Calculated properties

Crystal  Case  Method  Remark  Eth (thermochemical, 0 K) [eV]
gas-phase electron-impact dissociative ionization e + Mo(C₂H₄)(CO)₅ → Mo(C₂H₄)(CO)₄⁺ + CO + 2e  -  ωB97M-V//ωB97X-D3(BJ)  not checked against measurements; far from the other functionals  8.81
the gas-phase dissociative electron attachment e⁻ + GeHMe → GeMe⁻ + H  -  ωB97M-V//ωB97X-D3(BJ)  not checked against measurements  2.17
gas-phase dissociative electron attachment e⁻ + AlMe2(NH2) → AlMe2⁻ + NH2  -  r2SCAN-D4//ωB97X-D3(BJ)  not checked against measurements  3.72
gas-phase ion-pair formation e⁻ + HfCp(OH) → HfCp⁺ + OH⁻ + e⁻  -  B2GP-PLYP-D3(BJ)//ωB97X-D3(BJ)  not checked against measurements; a ground state's spin is unsure  9.98
gas-phase dissociative ionization e⁻ + BMe2(NH2) → BMe2 + NH2⁺ + 2 e⁻  -  ωB97M-V//ωB97X-D3(BJ)  not checked against measurements  16.98
gas-phase dissociative electron attachment e⁻ + HfCpF → HfCp + F⁻  -  ωB97M-V//ωB97X-D3(BJ)  not checked against measurements; spin-contaminated  3.60
the gas-phase dissociative ionization e⁻ + AlMe2(Me-amd) → AlMe2⁺ + Me-amd + 2 e⁻  Me-amd: N,N'-dimethylacetamidinato  ωB97M-V//ωB97X-D3(BJ)  not checked against measurements  11.20
gas-phase reaction e + Ni(CO)(PH₃) → CO⁺ + Ni(PH₃) + 2e  -  r2SCAN-D4//ωB97X-D3(BJ)  not checked against measurements  16.38
the gas-phase dissociative ionization e⁻ + NbMe → Nb⁺ + CH3 + 2 e⁻  -  PBE0-D3(BJ)//ωB97X-D3(BJ)  not checked against measurements; an atom's spin-orbit lowering may be too small  9.35
gas-phase EI fragmentation pathway HfF₄(AsH₃) + e⁻ → HfF₃(AsH₃) + F⁺ + 2e⁻  -  ωB97M-V//ωB97X-D3(BJ)  not checked against measurements  24.44
reaction RhO(OH)(g) + e⁻ → Rh(OH)(g) + O⁻(g)  -  B2GP-PLYP-D3(BJ)//ωB97X-D3(BJ)  not checked against measurements  2.99
gas-phase dissociative ionization e⁻ + APTES → CH3CH2OSi(OCH2CH3)CH2CH2CH2NH2⁺ (rearranged) + OEt + 2 e⁻  parent molecule: (3-aminopropyl)triethoxysilane  B2GP-PLYP-D3(BJ)//ωB97X-D3(BJ)  not checked against measurements; a structure keeps a stray imaginary mode  8.78
gas-phase dissociative ionization e⁻ + HMe-amd → CH3NHC(CH3)NCH2 + H⁺ + 2 e⁻  parent molecule: N,N'-dimethylacetamidine  ωB97M-V//ωB97X-D3(BJ)  -  17.11
the gas-phase dissociative ionization e⁻ + SiH2=NH → SiH2 + NH⁺ + 2 e⁻  parent molecule: silanimine  PBE0-D3(BJ)//ωB97X-D3(BJ)  not checked against measurements; a ground state's spin is unsure  18.28
the gas-phase dissociative ionization e⁻ + MoH(CO) → MoH + CO⁺ + 2 e⁻  -  CCSD(T)//ωB97X-D3(BJ)  not checked against measurements  14.84
gas-phase dissociative electron attachment e⁻ + ZnH(SiMe3) → Zn(SiMe3) + H⁻  -  ωB97M-V//ωB97X-D3(BJ)  not checked against measurements  2.47
gas-phase dissociative electron attachment e⁻ + ReO2(NMe2) → ReO2⁻ + NMe2  -  CCSD(T)//ωB97X-D3(BJ)  not checked against measurements; some of this molecule's thresholds have a large triples correction  2.07
reaction GeClI(g) + e⁻ → GeCl(g) + I⁻(g)  -  r2SCAN-D4//ωB97X-D3(BJ)  not checked against measurements  -0.17
the gas-phase dissociative electron attachment e⁻ + RhI3 → RhI2⁻ + I  -  PBE0-D3(BJ)//ωB97X-D3(BJ)  not checked against measurements; includes a large, rough spin-orbit shift; a ground state's spin is unsure  -1.85
dissociative ionization of gas-phase ScI₂(OH) by electron impact to give ScI(OH)⁺ + I + 2e⁻  -  ωB97M-V//ωB97X-D3(BJ)  not checked against measurements  10.17
electron attachment to an isolated B(NH₂)₂ molecule with dissociation into neutral B(NH₂) and the NH₂⁻ anion  -  PBE0-D3(BJ)//ωB97X-D3(BJ)  not checked against measurements  3.62
gas-phase dissociative electron attachment e⁻ + Ta(vinyl)F4 → Ta(vinyl)F3 + F⁻  -  PBE0-D3(BJ)//ωB97X-D3(BJ)  not checked against measurements  2.72
the gas-phase dissociative ionization e⁻ + SbH2Cl → SbHCl + H⁺ + 2 e⁻  -  CCSD(T)//ωB97X-D3(BJ)  not checked against measurements  16.30
the gas-phase ion-pair formation e⁻ + SiCl(OMe) → SiCl⁺ + OCH3⁻ + e⁻  -  B2GP-PLYP-D3(BJ)//ωB97X-D3(BJ)  not checked against measurements  10.58
gas-phase dissociative ionization e⁻ + Ni(PMe3) → Ni⁺ + PMe3 + 2 e⁻  -  CCSD(T)//ωB97X-D3(BJ)  not checked against measurements; a large triples correction; a ground state's spin is unsure  9.37
dipolar dissociation (DD) channel e⁻ + SiS₂ → S⁻ + [SiS]⁺ + e⁻ (gas phase)  -  CCSD(T)//ωB97X-D3(BJ)  not checked against measurements  11.68
dipolar dissociation (DD) channel e⁻ + CoOF → F⁻ + [CoO]⁺ + e⁻ (gas phase)  -  ωB97M-V//ωB97X-D3(BJ)  not checked against measurements  10.28
reaction TeHBr(g) + e⁻ → TeH(g) + Br⁻(g)  -  CCSD(T)//ωB97X-D3(BJ)  not checked against measurements  -1.28
gas-phase EI fragmentation pathway CHFCl₂ + e⁻ → CFCl₂ + H⁺ + 2e⁻  -  PBE0-D3(BJ)//ωB97X-D3(BJ)  -  17.56
gas-phase EI fragmentation pathway CH₂I₂ + e⁻ → CHI₂ + H⁺ + 2e⁻  -  B2GP-PLYP-D3(BJ)//ωB97X-D3(BJ)  this method's mean absolute error is over its lab check's limit  17.59
gas-phase reaction e + RuF₂(CO)₂ → CO⁺ + RuF₂(CO) + 2e  -  ωB97M-V//ωB97X-D3(BJ)  not checked against measurements; a ground state's spin is unsure  15.30
gas-phase EI fragmentation pathway PHBr + e⁻ → PH + Br⁺ + 2e⁻  -  CCSD(T)//ωB97X-D3(BJ)  not checked against measurements  14.31